Computed values

At the LAK on r2SCAN geometries level, a Ga atom (bonded to 4 O; 2.47 Å from the defect) at an O vacancy holding two H (charge +2; as one H on metal and a hydroxyl; the missing O was bonded to 2 In, 1 Ga and 1 Zn; nearest metals Ga at 1.7 Å, Zn at 2.0 Å, In at 2.6 Å, In at 2.9 Å and Ga at 3.1 Å) in low-density a-InGaZnO4 (ρ = 5.53 g/cm³) (remark: such values missed their lab check; a learned potential made the glass) shows a quadrupole interaction constant C_Q of the ⁷¹Ga nucleus of 38.2 MHz.